DFT results

Formula; Case; Theory; Remark; Potential step at an electron density of 3×10¹³ cm⁻² [mV]
3-monolayer-thick WSe2 film stacked AbA/BcB/AbA; sites labeled bottom to top, uppercase for anions, carriers induced equally by top and bottom gates, Fermi-Dirac occupations at 300 K, frozen geometry, potential in the vacuum above minus that below, each extrapolated to midway between the highest and lowest atoms; rev-vdW-DF2 with spin-orbit coupling; the same calculation in r2SCAN+rVV10 missed its lab check; 0.0
bilayer In2S3 in the α-In2Se3 structure with oppositely polarized layers (octahedral sides inward, AbBcA BaCcB stacking); sites labeled bottom to top, uppercase for anions, carriers induced equally by top and bottom gates, Fermi-Dirac occupations at 300 K, frozen geometry, potential in the vacuum above minus that below, each extrapolated to midway between the highest and lowest atoms; LDA; the same calculation in r2SCAN+rVV10 missed its lab check; 11.4
3-layer stack of H-MoTe2 in AbA BcB AbA stacking; sites labeled bottom to top, uppercase for anions, carriers induced equally by top and bottom gates, Fermi-Dirac occupations at 300 K, frozen geometry, potential in the vacuum above minus that below, each extrapolated to midway between the highest and lowest atoms; LDA; the same calculation in r2SCAN+rVV10 missed its lab check; 0.0
3-monolayer-thick WS2 film stacked AbA/BcB/AbA; sites labeled bottom to top, uppercase for anions, carriers induced equally by top and bottom gates, Fermi-Dirac occupations at 300 K, frozen geometry, potential in the vacuum above minus that below, each extrapolated to midway between the highest and lowest atoms; rev-vdW-DF2; the same calculation in r2SCAN+rVV10 missed its lab check; 0.0
AbbA BccB-stacked parallel GaSe bilayer; sites labeled bottom to top, uppercase for anions, carriers induced equally by top and bottom gates, Fermi-Dirac occupations at 300 K, frozen geometry, potential in the vacuum above minus that below, each extrapolated to midway between the highest and lowest atoms; LDA; the same calculation in r2SCAN+rVV10 missed its lab check; -10.3
60°-aligned MoS2 (bottom)/WS2 (top) heterobilayer with stacking order AbA-BaB; sites lettered from the bottom, anions in capitals, strained to a common lattice, doped by two symmetric gates, carriers at 300 K, atoms held fixed, steps are vacuum above minus below, each extrapolated to the plane midway between the outermost atoms; LDA; the same calculation in r2SCAN+rVV10 missed its lab check; 116.1
3R-like WSi2N4 homobilayer with the stacking sequence AbBcBbA BcCaCcB; sites labeled bottom to top, uppercase for anions, carriers induced equally by top and bottom gates, Fermi-Dirac occupations at 300 K, frozen geometry, potential in the vacuum above minus that below, each extrapolated to midway between the highest and lowest atoms; r2SCAN+rVV10; this method missed its lab check; 17.9
bilayer PtSe2 stacked AbC AcB with one layer rotated in plane by 180°; sites labeled bottom to top, uppercase for anions, carriers induced equally by top and bottom gates, Fermi-Dirac occupations at 300 K, frozen geometry, potential in the vacuum above minus that below, each extrapolated to midway between the highest and lowest atoms; rev-vdW-DF2 with spin-orbit coupling; the same calculation in r2SCAN+rVV10 missed its lab check; 75.4